Calculated properties

Task: estimate the LAK with a full core hole on r2SCAN geometries result for an O atom (neighbours Ga at 1.86 Å (which has 4 O), Ga at 1.89 Å (4 O), In at 2.17 Å (4 O); 2.4 Å from the defect) at an O vacancy (charge 0; the missing O was bonded to 2 In and 1 Ga; nearest metals In at 1.4 Å, In at 2.3 Å, Ga at 2.4 Å, In at 3.1 Å and Zn at 3.2 Å) in amorphous InGaZnO4 generated with a cooling rate of 3 K/ps (smeared by 1 eV, energy axis anchored to the peak position measured for ZnO) (remark: not checked against measurements; a learned potential made the glass).
Answer: peak cross-section of the O K-edge absorption (1st of 3 peaks) 1.00 Mb, peak cross-section of the O K-edge absorption (2nd of 3 peaks) 0.91 Mb and peak cross-section of the O K-edge absorption (3rd of 3 peaks) 0.41 Mb